First-principles data

| Formula | Space group | Functional | B<sub>0</sub> [GPa] |
|---|---|---|---|
| C20H10CoN12 | P-1 | r2SCAN+rVV10 | 15 |
| Fe<sub>4</sub>DyBaO<sub>7</sub> | P1, no. 1 | r2SCAN+U | 111 |
| Sn<sub>2</sub>Mn<sub>3</sub>S<sub>2</sub> | R-3m, no. 166 | DFT-r2SCAN | 46 |
| V<sub>2</sub>CeSrO<sub>8</sub> | I-4m2, no. 119 | DFT-r2SCAN | 113 |
| FeCoP6 | C2/m | DFT-r2SCAN | 146 |
| AgFeLa<sub>2</sub>N | P4/mmm, no. 123 | DFT-r2SCAN | 87 |
| Co<sub>2</sub>TiB<sub>4</sub> | Immm, no. 71 | DFT-r2SCAN | 287 |
| VAuS<sub>2</sub> | R-3m, no. 166 | DFT-r2SCAN | 76 |
| RuSr<sub>2</sub>O<sub>5</sub> | Pnma, no. 62 | DFT-r2SCAN | 100 |
| InTe<sub>2</sub>O<sub>5</sub>F | C222<sub>1</sub>, no. 20 | DFT-r2SCAN | 42 |
| VSr<sub>2</sub>F<sub>7</sub> | P2<sub>1</sub>/c, no. 14 | r2SCAN+U | 81 |
| PdRhP | Pnma, no. 62 | DFT-r2SCAN | 189 |
| NiCoGe | Pnma, no. 62 | DFT-r2SCAN | 182 |
| Sr<sub>4</sub>GeAs<sub>4</sub> | P4<sub>2</sub>/nmc, no. 137 | r2SCAN+rVV10 | 47 |
| Ba2PtP2 | C2/m | r2SCAN+rVV10 | 62 |
| ZnPd<sub>2</sub>Hf | I4/mmm, no. 139 | DFT-r2SCAN | 169 |
| DyAs | Fm-3m, no. 225 | DFT-r2SCAN | 84 |
| Co<sub>4</sub>Ba<sub>3</sub>Si<sub>16</sub> | I4/mmm, no. 139 | DFT-r2SCAN | 101 |
| Mg2ZnRuO6 | R3 | DFT-r2SCAN | 144 |
| ZnV<sub>2</sub>Ti<sub>2</sub> | I4/mmm, no. 139 | DFT-r2SCAN | 110 |
| MnNi5 | Amm2 | DFT-r2SCAN | 190 |
| Y2MoO6 | C2/c | DFT-r2SCAN | 126 |
| Y2NiIr3P4 | P-4m2 | DFT-r2SCAN | 185 |
| AlZn | P4/nmm, no. 129 | DFT-r2SCAN | 91 |